PET-MAD-S 1.6 (machine-learned potential) gives Ti2N in R-3m an elastic constant C44 of 31.20 GPa, a Poisson's ratio (Hill average) of 0.327, a longitudinal speed of sound in a polycrystal of 7.218 km/s, a transverse speed of sound in a polycrystal of 3.662 km/s and an elastic Debye temperature of 527.2 K.